Simulation summary

Cu2CdSnSeTe3 (P1); MACE-MPA-0 (machine-learned potential); shear modulus (Hill average) 15.40 GPa; Young's modulus (Hill average) 41.21 GPa; highest zone-centre vibration of the computed cell 183.6 cm⁻¹; energy relative to the Cm order 2.661 meV/atom; Poisson's ratio (Hill average) 0.338; longitudinal speed of sound in a polycrystal 3.314 km/s
Co2NiCuAl4 (Amm2); PET-OMat-S (machine-learned potential); shear modulus (Hill average) 72.64 GPa; Young's modulus (Hill average) 188.3 GPa; Poisson's ratio (Hill average) 0.296; longitudinal speed of sound in a polycrystal 6.481 km/s; transverse speed of sound in a polycrystal 3.489 km/s; elastic Debye temperature 505.0 K
Pd7Pb (Fm-3m), on the lattice of Ag7Pb; PET-OMat-S (machine-learned potential); shear modulus (Hill average) 14.34 GPa; Young's modulus (Hill average) 39.44 GPa; elastic constant C11 62.56 GPa; elastic constant C12 47.96 GPa; elastic constant C44 22.47 GPa; Poisson's ratio (Hill average) 0.376
Mg2CdZnTe4 (I-42m); PET-OMat-S+D3(BJ) (machine-learned potential); shear modulus (Hill average) 13.65 GPa; Young's modulus (Hill average) 36.79 GPa; highest zone-centre vibration of the computed cell 282.2 cm⁻¹; energy relative to the P-4m2 order -3.206 meV/atom; Poisson's ratio (Hill average) 0.348; longitudinal speed of sound in a polycrystal 3.507 km/s
Sr2ZrAu3Sb4 (P-4m2), on the lattice of Sr2ZrPd3Sb4; MACE-MPA-0 (machine-learned potential); shear modulus (Hill average) 17.90 GPa; Young's modulus (Hill average) 50.46 GPa; elastic constant C11 102.2 GPa; elastic constant C12 78.40 GPa; elastic constant C13 88.61 GPa; elastic constant C33 138.5 GPa
Cd2Zn3S3Se2 (R3m); Stillinger-Weber (force field); shear modulus (Hill average) 37.69 GPa; Young's modulus (Hill average) 96.05 GPa; Poisson's ratio (Hill average) 0.274; longitudinal speed of sound in a polycrystal 4.988 km/s; transverse speed of sound in a polycrystal 2.783 km/s; elastic Debye temperature 324.2 K
TiZnSn (P6_3/mmc), on the lattice of TiZnAl; MACE-MPA-0 (machine-learned potential); shear modulus (Hill average) 85.66 GPa; Young's modulus (Hill average) 223.4 GPa; elastic constant C11 317.3 GPa; elastic constant C12 160.6 GPa; elastic constant C13 145.7 GPa; elastic constant C33 215.0 GPa
famatinite-type In3GaAs4; BEEF-vdW; shear modulus (Hill average) 26.89 GPa; Young's modulus (Hill average) 67.97 GPa; elastic constant C11 72.10 GPa; elastic constant C12 35.81 GPa; elastic constant C13 36.03 GPa; elastic constant C33 71.78 GPa
Cr6AlSi (P4/mmm); PET-OMat-S (machine-learned potential); shear modulus (Hill average) 107.7 GPa; Young's modulus (Hill average) 261.1 GPa; elastic constant C11 299.8 GPa; elastic constant C12 56.71 GPa; elastic constant C13 88.21 GPa; elastic constant C33 296.0 GPa
Li2NbVS4 (P-6m2), on the lattice of Li2NbVSe4; PET-OMat-S (machine-learned potential); shear modulus (Hill average) 28.44 GPa; Young's modulus (Hill average) 58.94 GPa; elastic constant C11 71.02 GPa; elastic constant C12 -9.47 GPa; elastic constant C13 -2.68 GPa; elastic constant C33 79.14 GPa
CsK2F3 (P-3m1); GGA-PBEsol; shear modulus (Hill average) 15.43 GPa; Young's modulus (Hill average) 39.54 GPa; elastic constant C11 49.13 GPa; elastic constant C12 18.57 GPa; elastic constant C13 22.29 GPa
SrScAgTe3 (P21/m); GGA-PBEsol; shear modulus (Hill average) 17.58 GPa; Young's modulus (Hill average) 45.93 GPa; Poisson's ratio (Hill average) 0.307; longitudinal speed of sound in a polycrystal 3.220 km/s; transverse speed of sound in a polycrystal 1.700 km/s
TiNbGa2As2 (P4mm), on the lattice of TiNbSi2As2; PET-OMAD-S (machine-learned potential); shear modulus (Hill average) 72.35 GPa; Young's modulus (Hill average) 188.1 GPa; elastic constant C11 220.1 GPa; elastic constant C12 147.6 GPa; elastic constant C13 103.4 GPa; elastic constant C33 262.8 GPa
Pb2LaTaO6 (R-3); GGA-PBEsol; shear modulus (Hill average) 41.08 GPa; Young's modulus (Hill average) 109.1 GPa; elastic constant C11 174.9 GPa; elastic constant C12 102.2 GPa; elastic constant C13 68.08 GPa
ZrPd5Ga (P4/mmm); PET-OMat-S (machine-learned potential); shear modulus (Hill average) 61.39 GPa; Young's modulus (Hill average) 161.7 GPa; elastic constant C11 209.4 GPa; elastic constant C12 115.8 GPa; elastic constant C13 117.2 GPa; elastic constant C33 203.5 GPa
Ta4IrCd3 (Pmmm); SevenNet-0 (machine-learned potential) (remark: doubtful: it relaxed to a cell whose proportions differ from the given one's by over 8%); shear modulus (Hill average) 37.07 GPa; Young's modulus (Hill average) 104.4 GPa; Poisson's ratio (Hill average) 0.408; longitudinal speed of sound in a polycrystal 4.095 km/s; transverse speed of sound in a polycrystal 1.610 km/s; elastic Debye temperature 206.6 K